First-principles data

r2SCAN+rVV10//rev-vdW-DF2 run on Al(CH₃CH(CH₂)CH₃)2(CH₂CHCH₂)(ads) → Al(CH₃CH(CH₂)CH₃)2(ads) + CH₂CHCH₂(ads) on the Al-terminated NiAl(100) surface (remark: this method puts whole depositions too far uphill) finished: reaction energy (each species adsorbed separately) = -0.48 eV
r2SCAN+rVV10//rev-vdW-DF2 run on cleavage of CH₃OH* into CH₃O* + H* on a D0₂₃ ZrAl₃(110) slab terminated by Al (remark: not checked against measurements) finished: reaction energy (each species adsorbed separately) = -1.38 eV
r2SCAN+rVV10 run on a-MgSiO₃, reaction Si-O + HBr → Si-Br + H-O of one molecule with one Si-O bond, one scissile bond (1.64 Å, chosen for a low TS), attacked Si center bound to 4 O, leaving-group O to 1 Si and 2 Mg at 116° and 134° to the scissile bond (remark: this method missed its lab check on reaction energies; a learned potential made the glass; other bonds change too; the search is unsure in glasses with a metal) finished: reaction energy (from the free gas and the empty glass, negative if favourable) = 0.85 eV
rev-vdW-DF2//r2SCAN+rVV10 run on fluorinated α-Al2O3(0001), with 15.3 F per nm², ligand transfer F* + GaCl3 → Cl* + GaFCl2, which hands Cl to a top Al atom (originally bonded to 3 O and 3 F), 1.37 nm² cell (remark: not checked against measurements; a surface atom is also pulled from its site) finished: reaction energy (from the separated reactants to the adsorbed products, before desorption) = 1.56 eV